DFT results

1. akimotoite (MgSiO3) (R-3), (0001) surface, 4.6 Å film: HSE06@PBE electron affinity 1.06 eV
2. hafnium zirconate (Pc), (010)-oriented surface, 15.9 Å thin film: PBEsol electron affinity 3.49 eV
3. Cd<sub>2</sub>SeTe (R3m), (11-20)-oriented surface, 6.7 Å thin film: PBE electron affinity 3.93 eV
4. GaAl<sub>3</sub>O<sub>6</sub> (R-3), (11-20)-oriented surface, 4.8 Å thin film: PBEsol electron affinity 4.04 eV
5. Al3As5GaIn (100) surface (#44), 4.1 Å film: PBEsol+D3(BJ) electron affinity 3.62 eV
6. thallium thiogallate (P3m1), free-standing 2D crystal, 2 monolayers: HSE06@PBE (remark: doubtful) electron affinity 5.94 eV
7. indium monophosphide, (110)-oriented slab, around 8 Å in thickness: PBE+D3 electron affinity 3.89 eV
8. indium gallium zinc oxide (R3m), (11-20)-oriented surface, 5.0 Å thin film: PBE0+D4 (remark: doubtful: the cell's symmetry or starting geometry may have kept it from a lower structure) electron affinity 3.91 eV
9. NaGaTe2 (I4/mcm, No. 140), (101) facet, 15.5 Å film: r2SCAN electron affinity 4.19 eV
10. zirconium oxide (Pca2<sub>1</sub>), (100)-oriented surface, 10.5 Å thin film: PBEsol electron affinity 3.79 eV [lab value: ZrO2 (phase not stated): electron affinity = 2.5 eV]
11. hexagonal cadmium(II) telluride, (11-20)-oriented surface, 4.6 Å thin film: PBEsol electron affinity 3.28 eV [lab value: CdTe (cubic, F-43m): electron affinity = 4.28 eV]
12. LiInO2 (I41/amd), (100) surface, 6.5 Å film: PBE electron affinity 3.63 eV